First-principles data

HSE06 hybrid DFT predicts that a vanadium-on-Cu substitution in Cu1 O1 Sb1 Se2 Sr1 (space group P21/m, #11) (remark: further charges may be stable) has an E(2+/+) - E_VBM of 0.94 eV, an E_CBM - E(2+/+) of 0.93 eV, an E(+/−) - E_VBM of 1.35 eV, an E_CBM - E(+/−) of 0.51 eV, an E(−/2−) - E_VBM of 1.65 eV and an E_CBM - E(−/2−) of 0.21 eV.
HSE06 hybrid DFT predicts that a Ca-on-Y substitution in rock-salt yttrium mononitride (space group Fm-3m, #225) has an E(0/−) - E_VBM of 0.00 eV and an E_CBM - E(0/−) of 1.10 eV.
DD-RSH-CAM gives a Sn-on-Sb substitution in Cd1 Cl1 S2 Sb1 (space group Pnma, #62) (remark: further charges may be stable) an E(+/−) - E_VBM of 1.05 eV and an E_CBM - E(+/−) of 1.60 eV.
r²SCAN with HSE06 band edges gives a C-on-P substitution in Ba1 F1 P1 Zn1 (space group P4/nmm, #129) (remark: further charges may be stable) an E(0/−) - E_VBM of 0.65 eV and an E_CBM - E(0/−) of 0.58 eV.